[r2SCAN+rVV10] F-43m NbFeSb(110) on Pnma Sb2Se3(100): ideal work of separation = 1.59 J/m^2, minimum interfacial distance = 2.35 angstrom, interfacial dipole = -0.148 eV
[r2SCAN+rVV10] Co2Si(001) grown on Cs2HgO2(110) (remark: this method failed a lab check: work of separation): ideal work of separation = 1.65 J/m^2
[r2SCAN+rVV10] InNbO4(110) grown on NaO(10-10): ideal work of separation = 1.48 J/m^2, minimum interfacial distance = 2.11 angstrom, interfacial dipole = 0.867 eV
[r2SCAN+rVV10] InSb(110) grown on ZnSe(110): ideal work of separation = 0.317 J/m^2, minimum interfacial distance = 2.59 angstrom, interfacial dipole = -0.349 eV